Simulation summary

The (100) face of ScNiCu (Cmcm, no. 63) (5.9-Å-thick slab) was studied in hybrid DFT (HSE06), where its N(E) within ~0.2 eV of EF equals 0.433 states/eV per atom.